single Na adatom on the Pt(100) surface by RPBE (remark: the same calculation in r2SCAN+rVV10 missed its lab check on metal adatoms) → adatom adsorption energy, E_ads = E(slab+atom) − E(slab) − E(atom) -2.764 eV
isolated W_ad on Cu(100) with a 1/4 ML S adlayer by RPBE (remark: the same calculation in r2SCAN+rVV10 missed its lab check on metal adatoms; the adatom is metastable, as it's lower once it enters or rearranges the surface; the added element's arrangement is assumed) → adatom adsorption energy, E_ads = E(slab+atom) − E(slab) − E(atom) -4.559 eV
single In adatom supported on a MoTe₂ monolayer sheet by PBEsol (remark: the same calculation in r2SCAN+rVV10 missed its lab check on metal adatoms) → adatom adsorption energy, E_ads = E(slab+atom) − E(slab) − E(atom) -1.286 eV
a single Si adatom on Si(100)-(2×1), with one Cl on each dimer atom by r2SCAN+rVV10 (remark: not checked against measurements; a lower site may have been missed; the adatom is metastable, as it's lower once it enters or rearranges the surface) → adatom adsorption energy, E_ads = E(slab+atom) − E(slab) − E(atom) -2.082 eV
a single W adatom on one layer of pseudomorphic Cu on Ir(111) by PBEsol (remark: the same calculation in r2SCAN+rVV10 missed its lab check on metal adatoms; the adatom is metastable, as it's lower once it enters or rearranges the surface; it's partly embedded in the top layer; the added element's arrangement is assumed) → adatom adsorption energy, E_ads = E(slab+atom) − E(slab) − E(atom) -6.083 eV
individual Hf adatom on the TiN(111) slab whose next-layer N sites are saturated with adsorbed NH by RPBE (remark: the same calculation in r2SCAN+rVV10 missed its lab check on metal adatoms; the adatom is metastable, as it's lower once it enters or rearranges the surface; it has partly or wholly broken a bond of the surface; an idealized termination) → adatom adsorption energy, E_ads = E(slab+atom) − E(slab) − E(atom) -6.661 eV
single In adatom on the Os(0001) surface by PBEsol (remark: the same calculation in r2SCAN+rVV10 missed its lab check on metal adatoms) → adatom adsorption energy, E_ads = E(slab+atom) − E(slab) − E(atom) -3.483 eV
a single W adatom on Rh(111) under 3% of biaxial tension by r2SCAN+rVV10 (remark: this method missed its lab check on metal adatoms; the slab's magnetism may be an artefact) → adatom adsorption energy, E_ads = E(slab+atom) − E(slab) − E(atom) -6.712 eV
single Mo adatom on monolayer h-BN under 1.5% of biaxial tension by rev-vdW-DF2 (remark: the same calculation in r2SCAN+rVV10 missed its lab check on metal adatoms) → adatom adsorption energy, E_ads = E(slab+atom) − E(slab) − E(atom) -0.268 eV
a single Au adatom on W(100) by RPBE (remark: the same calculation in r2SCAN+rVV10 missed its lab check on metal adatoms) → adatom adsorption energy, E_ads = E(slab+atom) − E(slab) − E(atom) -3.531 eV
Ge adatom on adsorbate-free, siloxane-terminated α-quartz SiO₂(0001), single-adatom limit by r2SCAN+rVV10 (remark: not checked against measurements) → adatom adsorption energy, E_ads = E(slab+atom) − E(slab) − E(atom) -0.382 eV
single N adatom on the Ru(101̄0) surface by r2SCAN+rVV10 (remark: not checked against measurements; the slab's magnetism may be an artefact) → adatom adsorption energy, E_ads = E(slab+atom) − E(slab) − E(atom) -5.566 eV